DFT results

Q: What does r2SCAN with spin–orbit coupling give for CrPt9In2 intermetallic [#123]?
A: The magnetic anisotropy constant is -0.035 MJ/m³ and the magnetic anisotropy energy is -0.041 meV per magnetic atom.

Task: estimate the r2SCAN meta-GGA result for TmCoIn5 intermetallic [#123].
Answer: states at the Fermi level 0.34 per eV per atom

Task: estimate the r2SCAN meta-GGA result for LaFeRhSi2 (lanthanum iron rhodium silicide) [#119].
Answer: Curie Weiss temperature -940 K

Q: What does r2SCAN meta-GGA give for Tl6RuF12 (thallium ruthenium fluoride) [#2]?
A: The sizes of spin moments (with spin-orbit coupling, Ru) is 1.13 μB and the net spin moment (with spin-orbit coupling) is 1.99 μB per formula unit.